The reaction Si-N + HCl → Si-Cl + H-N of one molecule with one Si-N bond in amorphous-phase Si3N4 (lowest found in a search over such bonds) was studied in r2SCAN+rVV10 (remark: this method missed its lab check on reaction energies; a learned potential made the glass; the attacked bond doesn't fully break), where its reaction energy (from the free gas and the empty glass, negative if favourable) equals -0.13 eV.
Within ωB97M-V//r2SCAN+rVV10, the reaction Hf(NMe2)4 → HfC6H18N3* + C2H6N(H)* (in which the surface's O-H bond parts, with what it took from the surface in brackets; Hf(NMe2)4 = tetrakis(dimethylamido)hafnium) on hydroxylated monoclinic HfO2(-111) slab with a terminal OH density of 2.3 nm⁻² and a bridging OH density of 2.3 nm⁻² (1.31 nm² cell) (remark: not checked against measurements) is found to have a reaction energy (from the separated reactants to the adsorbed products, with the surface annealed) of -5.19 eV.
Within HSE06-D3(BJ)//r2SCAN+rVV10, the reaction GeH4 → GeH3* + H* on germanium (100) surface, 2×1 dimer reconstruction, with one hydrogen atom on each dimer atom (1.28 nm² cell) (remark: not checked against measurements) is found to have a reaction energy (from the separated reactants to the adsorbed products) of -0.41 eV.
The reaction SiH2I2 → SiH2I* + I* at a full inhibitor layer of butanethiol (bound by BuSH → C4H9S* + ½ H2; 5.6 per nm²), less one molecule per cell, on bare (100) face of TiN (1.78 nm² cell) was studied in optB88-vdW//r2SCAN+rVV10 (remark: not checked against measurements; the reference layer relaxed to a lower form), where its reaction energy (from the separated reactants to the adsorbed products) equals -0.58 eV.
Within r2SCAN+rVV10, the reaction GaCH3(g) + H* → GaH(CH3)* (insertion in a surface bond) at a surface Ga atom on H-terminated GaN(0001) (H on three top atoms in four, 1.05 nm² cell) (remark: not checked against measurements; other bonds change too) is found to have a reaction energy (from the separated reactants to the product) of -2.31 eV.
Within RPBE//r2SCAN+rVV10, the etch step *AlF3 + *O + HF(g) + HF(g) → *AlF3-F + *O-H + HF(g) (HF splitting its H-F bond over AlF3 and O, with a second HF as the proton's relay) on fluorinated α-Al2O3(0001), with 15.3 bridging F per nm² (1.37 nm² cell) (remark: not checked against measurements; a surface atom is also pulled from its site) is found to have a reaction energy (from the separated reactants to the separated products) of 0.26 eV, a reaction energy (from the separated reactants to the adsorbed products, before desorption) of 0.28 eV and a desorption energy of the gaseous product of -0.02 eV.
the reaction CHCHCHCHCCHC* → CHCCHCHCCHC* + H* on Ru(10-11) was studied in RPBE//rev-vdW-DF2 (remark: not checked against measurements), where its reaction energy (each species adsorbed separately) equals -0.37 eV.
The reaction O-H* + (O)2Zr(C5H5)(NMe2)* → (O)3Zr(C5H5)* + HNMe2 (later ligand exchange; following O-H* + ZrCp(NMe2)3 → O-Zr(C5H5)(NMe2)2* + HNMe2 and then O-H* + O-Zr(C5H5)(NMe2)2* → (O)2Zr(C5H5)(NMe2)* + HNMe2; the grafted Zr is bonded to two O of the surface) on OH-terminated amorphous SiO2 (4.1 OH/nm²) (1.45 nm² cell) was studied in HSE06-D3(BJ)//r2SCAN+rVV10 (remark: not checked against measurements; may be largely strain; one patch of a glass that a learned potential made), where its reaction energy (to the separated products) equals 0.33 eV, its reaction energy (to the adsorbed products, before desorption) equals -0.22 eV and its desorption energy of the gaseous product equals 0.55 eV.
*SiH3Cl → *SiH2Cl + *H on TaSi2(10-12) (Si-terminated) was studied in rev-vdW-DF2 (remark: not checked against measurements), where its reaction energy (each species adsorbed separately) equals -0.41 eV.
Within rev-vdW-DF2, the elementary step TiF* → Ti* + F* on the Al-terminated (110) surface of γ-phase TiAl (remark: this method puts whole depositions too far uphill) is found to have a reaction energy (each species adsorbed separately) of 0.75 eV.
the reaction CHC(C)O* + O* → CC(C)O* + OH* on Mo(321) was studied in r2SCAN+rVV10//rev-vdW-DF2 (remark: not checked against measurements), where its reaction energy (each species adsorbed separately) equals 0.78 eV.
the reaction TaF5* + AlH2* → TaF4* + AlH2F* on Al-terminated Al3Ta(110) was studied in r2SCAN+rVV10//rev-vdW-DF2 (remark: this method puts whole depositions too far uphill), where its reaction energy (each species adsorbed separately) equals -0.73 eV.
Within PBE0-D3(BJ) on r2SCAN+rVV10 geometries, the reaction Ge-S + H2O → Ge-OH + H-S of one molecule with one Ge-S bond in amorphous-phase GeS2 (at one 2.14 Å bond picked for a low transition state and for a low product, with the attacked Ge bonded to 3 S, and the leaving S to 2 Ge at an angle of 100° to the bond) (remark: the same calculation in r2SCAN+rVV10 missed its lab check on reaction energies; a learned potential made the glass; the attacked bond doesn't fully break) is found to have a reaction energy (from the free gas and the empty glass, negative if favourable) of -0.77 eV.
surface dissociation Al(CH2CHCH2)(N(CH3)2)* → Al(CH2CHCH2)* + N(CH3)2* on IrAl(110) with Al/Ir termination was studied in RPBE//rev-vdW-DF2 (remark: this method puts whole depositions too far uphill), where its reaction energy (each species adsorbed separately) equals 0.86 eV.
the reaction CH3NCH* + O* → CH3NC* + OH* on Cu(111) was studied in rev-vdW-DF2 (remark: not checked against measurements), where its reaction energy (each species adsorbed separately) equals -0.49 eV.
Within rev-vdW-DF2, the reaction H2* → 2 H* on Ni/Si-terminated NiSi(111) precovered with 10.4 Si per nm² (1.16 nm² cell) (remark: not checked against measurements) is found to have a reaction energy (each species adsorbed separately) of -1.28 eV.
the reaction CHCCHCC* → CHCC* + CHC* on Al/Co-terminated CoAl(110) was studied in rev-vdW-DF2 (remark: not checked against measurements), where its reaction energy (each species adsorbed separately) equals 0.85 eV.
Within r2SCAN+rVV10, the reaction Si2H5* → SiH2* + SiH3* (decomposition of an adsorbed fragment; the group's SiH3 moves to a surface Si atom that is three or more bonds from its site, and its Si atom bonds to a surface Si atom that is two bonds from its site) at the two atoms of one dimer (Si-Si2H5 and Si-H) on otherwise adsorbate-free Si(001)-(2×1) (2.36 nm² cell) (remark: not checked against measurements; a state with two lone dangling bonds may have a lower, spin-polarized form; other bonds change too) is found to have a reaction energy of -0.74 eV.
Within ωB97M-V//r2SCAN+rVV10, the ligand transfer F* + Sn(acac)2 → acac* + SnF(acac), which hands acac to a top Zr atom (originally bonded to 6 F) on ZrF4(-111) in the β phase (1.80 nm² cell) (remark: not checked against measurements) is found to have a reaction energy (from the separated reactants to the separated products) of -0.62 eV, a reaction energy (from the separated reactants to the adsorbed products, before desorption) of -2.03 eV and a desorption energy of the gaseous product of 1.40 eV.
the bond-breaking step that turns adsorbed CH3C(CH2)CH2 into adsorbed CH3C(CH)CH2 plus hydrogen adatom on Al/Ni-terminated NiAl(110) was studied in r2SCAN+rVV10//rev-vdW-DF2 (remark: not checked against measurements), where its reaction energy (each species adsorbed separately) equals -0.18 eV.
CH3C(CH)N(a) → CH3CN(a) + CH(a) on the tungsten (110) surface was studied in rev-vdW-DF2 (remark: not checked against measurements), where its reaction energy (each species adsorbed separately) equals -0.93 eV.
Within r2SCAN+rVV10, the reaction Hf-O + H2 → Hf-H + H-O of one molecule with one Hf-O bond in amorphous-phase HfSiO4 (at one 2.07 Å bond picked as typical, with the attacked Hf bonded to 6 O, and the leaving O to 1 Si and 2 Hf at angles of 100° and 141° to the bond) (remark: this method missed its lab check on reaction energies; a learned potential made the glass; other bonds change too; the search is unsure in glasses with a metal; the attacked bond doesn't fully break) is found to have a reaction energy (from the free gas and the empty glass, negative if favourable) of 1.38 eV.
the reaction HF* → F* + H* on Si-terminated C49-TiSi2(021) (axes a < c < b) was studied in r2SCAN+rVV10//rev-vdW-DF2 (remark: not checked against measurements), where its reaction energy (each species adsorbed separately) equals -1.72 eV.
The reaction Cl* + H* → HCl(g) (recombinative desorption; both atoms leave one Ge atom) with both atoms from the first of two neighbouring top atoms that aren't dimerised (GeH-Cl and GeH-H) on otherwise H-covered Si(001)-2×1, with its top layer of Ge (2.36 nm² cell) was studied in rev-vdW-DF2//r2SCAN+rVV10 (remark: not checked against measurements), where its reaction energy (to the separated products) equals 1.20 eV, its reaction energy (to the adsorbed products, before desorption) equals 1.00 eV and its desorption energy of the gaseous product equals 0.20 eV.
BC* → B* + C* on the Rh(211) surface was studied in rev-vdW-DF2 (remark: not checked against measurements), where its reaction energy (each species adsorbed separately) equals -0.77 eV.
Within RPBE//rev-vdW-DF2, *CH3C(CH2)CH2 → *CH3C(CH)CH2 + *H on RuAl(100) (Al-terminated) (remark: not checked against measurements) is found to have a reaction energy (each species adsorbed separately) of 0.66 eV.
the reaction SiBr2Cl* → SiBrCl* + Br* on Si-terminated tetragonal WSi2(112) was studied in r2SCAN+rVV10//rev-vdW-DF2 (remark: not checked against measurements), where its reaction energy (each species adsorbed separately) equals -0.54 eV.
Within rev-vdW-DF2, the reaction cyclo[CH(CH2CH3)CH2CH2CH2CH2]* → cyclo[C(CH2CH3)CH2CH2CH2CH2]* + H* on Si-terminated NiSi2(111) (remark: not checked against measurements) is found to have a reaction energy (each species adsorbed separately) of -0.25 eV.
The reaction Si-C + H2O → Si-OH + H-C of one molecule with one Si-C bond in a-SiCN:H with 39 at.% H (modeled as Si36N22C28H54) (at one 1.91 Å bond picked for a low transition state, with the attacked Si bonded to 1 N and 3 C, and the leaving C to 4 Si at angles of 99°, 102° and 108° to the bond) was studied in PBE0-D3(BJ) on r2SCAN+rVV10 geometries (remark: the same calculation in r2SCAN+rVV10 missed its lab check on reaction energies; the glass is a bond-switching model), where its reaction energy (from the free gas and the empty glass, negative if favourable) equals -0.22 eV.
Within r2SCAN+rVV10//rev-vdW-DF2, CH3* dissociation to CH2* and H* on the Mo/N termination of β-Mo2N(001) (remark: not checked against measurements) is found to have a reaction energy (each species adsorbed separately) of -0.15 eV.
Within PBE0-D3(BJ) on r2SCAN+rVV10 geometries, the reaction Si-H + H2 → Si-H + H2 of one molecule with one Si-H bond in hydrogenated amorphous silicon nitride (SiN:H) with 20% H (modelled as Si44N62H26) (lowest found in a search over such bonds) (remark: the same calculation in r2SCAN+rVV10 missed its lab check on reaction energies; the glass is a bond-switching model; an exchange, so it measures only a rearrangement of the glass) is found to have a reaction energy (from the free gas and the empty glass, with the by-product removed to the gas, negative if favourable) of 0.00 eV.
Within HSE06-D3(BJ)//r2SCAN+rVV10, the reaction Cl* + H* → HCl(g) (recombinative desorption) at the two atoms of one dimer (Si-Cl and Si-H) on otherwise clean Si(001)-2×1, with one Sb atom in the nearest like top site that isn't bonded to the site (2.36 nm² cell) (remark: not checked against measurements) is found to have a reaction energy (to the separated products) of 2.92 eV, a reaction energy (to the adsorbed products, before desorption) of 2.57 eV and a desorption energy of the gaseous product of 0.35 eV.